First-principles data

formula	symmetry	method	DMFT absorption coefficient at 5000 nm [per μm]	energy gap of the paramagnetic phase in the DMFT optical-response calculation [eV]	ratio of DMFT to DFT optical spectral weight up to 0.5 eV [%]	5000 nm optical reflectivity within DMFT [%]	DMFT solar absorptance of a flat surface [%]
Ti4AlC3	P63/mmc	r2SCAN+DMFT at 600 K	27.3	0.0	97	84	48.4
Ce4Fe3B6	R-3m	r2SCAN+DMFT at 600 K with a fixed double counting and no 4f levels on trivalent Ce	19.6	0.0	85	78	44.3